Calculated properties

We ran rev-vdW-DF2//r²SCAN+rVV10 on the reaction Ru(tmm)(CO)3 → Ru(tmm)(CO)2* + CO* (Ru(tmm)(CO)3 = tricarbonyl(trimethylenemethane)ruthenium) at a full inhibitor layer of trimethoxy(propyl)silane (bound by Si(nPr)(OMe)3 → SiC6H15O3* + ½ H2; 1.9 per nm²) on bare Ru(0001) (1.57 nm² cell) (remark: not checked against measurements; the inhibitors move aside, over an unknown barrier) and found that its E(adsorbed products) − E(separated reactants) is -1.51 eV.

We ran r²SCAN+rVV10//rev-vdW-DF2 on the reaction C₂H₄* + O* → CH₂CH* + OH* on the Mo(321) surface (remark: not checked against measurements) and found that its ΔEr (each adsorbed species calculated separately) is 0.29 eV.